Task: estimate the harmonic transition-state theory on RPBE//rev-vdW-DF2 result for the reaction Ru(C6H6)(chd)* → Ru(cyclo[CH2CHCHCHCHCH])(C6H6)* + H* on Ru(10-15) (chd: 1,3-cyclohexadiene) (remark: an adsorbate's ring lies on the surface, and has nearly left its metal; DFT didn't follow the whole path).
Answer: 200 °C forward rate constant, log10(k/s⁻¹) 6.7, 300 °C forward rate constant, log10(k/s⁻¹) 7.7, 400 °C forward rate constant, log10(k/s⁻¹) 8.4 and log10(k_rev/s⁻¹) at 300 °C, per site at unit coverages -10.6